| Formula | Case | Method | Remark | Molecular adsorption energy (negative if bound) [eV] |
|---|---|---|---|---|
| amorphous SiO₂ surface bearing 4.1 OH groups per nm² | octylphosphonic acid adsorbed, 2.90 nm² cell | ωB97M-V//r2SCAN+rVV10 | not checked against measurements; one patch of a glass that a learned potential made; the slab has a lower form | -1.79 |